{"compound": "WSrCd2O6", "space_group": "C2/m, no. 12", "method": "HSE", "theoretical band gap [eV]": 3.42}
{"compound": "Al2RhNi", "space_group": "P3m1, no. 156", "method": "HSE", "θD from elastic constants [K]": 422.2}